DFT results

PBEsol gives orthorhombic NbMo$_{2}$ (Cmcm) (remark: without LO-TO splitting) a maximum zone-center phonon frequency (no LO-TO splitting) of 264 cm-1.
rVV10 gives rhombohedral Mg$_{2}$Be$_{3}$S$_{2}$Se$_{3}$ (R3m) a calculated minimum vertical band gap of 2.558 eV.
HSE06+D3(BJ) gives HfZrSe2Te2 (P-3m1) (+1% biaxial strain in the (0001) plane) an atomic volume of 26.1 Å³/atom.
PBEsol gives MgNa2SnTe4 (I-4) a directional harmonic mean hole mass ⟨1/m$_{h}$*⟩⁻¹ of 0.467 m_0, a second-order elastic constant C$_{11}$ of 37.70 GPa, a second-order elastic constant C$_{12}$ of 19.40 GPa, a second-order elastic constant C$_{13}$ of 16.97 GPa and a second-order elastic constant C$_{33}$ of 12.16 GPa.
PET-OMat-S (machine-learned potential) gives tetragonal ZrAuAg$_{2}$ (I4/mmm) (remark: without LO-TO splitting) a maximum zone-center phonon frequency (no LO-TO splitting) of 178 cm-1.
MACE-MPA-0 (machine-learned potential) predicts that Hf3NiIr2Cu3Al3 (Imm2) has a compression modulus of 169 GPa.
HSE06 gives orthorhombic PdCu$_{3}$ (Pmm2) a mean density of states in a window of roughly ±0.2 eV centred on E$_{F}$ of 0.239 states/eV per atom and an average band velocity magnitude at E$_{F}$ of 9.034 10⁵ m/s.
HSE03 gives TaWSi2 (Amm2) (remark: without LO-TO splitting) a maximum zone-center phonon frequency (no LO-TO splitting) of 477 cm-1.